{"formula": "hexagonal HfB2", "case": "(11-20) surface, slab thickness = 4.7 Å", "xc": "vdW-DF", "average DOS within approximately ±0.2 eV of the Fermi level [states/eV per atom]": 0.388}
{"formula": "cubic VCr", "sg": "Pm-3m", "case": "substitutional Pt on the Cr site, 1 out of 16", "xc": "r2SCAN", "average DOS within approximately ±0.4 eV of the Fermi level [states/eV per atom]": 0.774}
{"formula": "trigonal Cd2SeTe", "sg": "P3m1", "case": "(11-20) surface, slab thickness = 4.4 Å", "xc": "PBE", "computed smallest direct gap [eV]": 2.379}
{"formula": "hcp Rh", "case": "(0001) surface, slab thickness = 19.5 Å", "experiment": "bulk Rh (Fm-3m): band gap = 0 eV (a metal, no gap)", "xc": "PBE", "computed E_gap [eV]": 0.0}
{"formula": "NiSi2", "case": "film with its surfaces parallel to the (111) planes, thickness of about 9 Å, with substitution of the outermost Si by W", "xc": "PBEsol", "remark": "doubtful", "⟨dNN⟩ [Å]": 2.325}
{"formula": "rhombohedral In3AlO6", "sg": "R3", "case": "neutral Al-on-In antisite (site 1 of 3), simulation box of 40 atoms", "xc": "PBEsol", "mean radial displacement of the defect's first coordination shell (positive outward) [Å]": -0.170, "displacement d_max of the most displaced host atom [Å]": 0.227}
{"formula": "tetragonal K4IrO4", "sg": "I4/m", "case": "(100) surface, slab thickness = 11.7 Å", "xc": "PBEsol", "surface energy γ [J/m2]": 0.5}
{"formula": "triclinic Ta2NbCN2", "sg": "P1", "case": "neutral missing C atom, simulation box of 36 atoms", "xc": "PBE", "average DOS within approximately ±0.4 eV of the Fermi level [states/eV per atom]": 0.204}
{"formula": "TiRuO4", "sg": "Cmmm", "case": "(010) surface, 10.0 Å film", "xc": "PET-OMat-S (machine-learned potential)", "surface energy γ [J/m2]": 0.6}
{"formula": "rhombohedral LiCoOSe", "sg": "R3m", "xc": "PBEsol", "atomic volume [Å^3/atom]": 12}
{"formula": "triclinic In2GaAlSe3S3", "sg": "P1", "xc": "PET-OMat-S (machine-learned potential)", "B0 [GPa]": 63}
{"formula": "rhombohedral SnAsSe3", "sg": "R-3", "case": "free-standing 2D crystal, 1L nanosheet", "xc": "rev-vdW-DF2", "E_vac − E_CBM [eV]": 4.8}
{"formula": "tetragonal LiNiO2", "sg": "I41/amd", "case": "(001) surface, slab thickness = 8.3 Å", "xc": "r2SCAN", "average DOS within approximately ±0.2 eV of the Fermi level [states/eV per atom]": 0.450}
{"formula": "VCoSi", "sg": "I-4m2", "case": "neutral V-on-Co antisite, under -1% of biaxial strain in the (001) plane (on the ordered crystal's own axes), 24-atom cell, from the pure elements", "xc": "PBE", "remark": "doubtful: it includes the strain energy of another functional's geometry", "energy of formation [eV]": 4.4}
{"formula": "monoclinic ZrHf2TiN4", "sg": "Cm", "xc": "PBE", "atomic volume [Å^3/atom]": 11}
{"formula": "rhombohedral Hf3ZrN4", "sg": "R-3m", "xc": "PBEsol", "formation energy [eV/atom]": -2.0}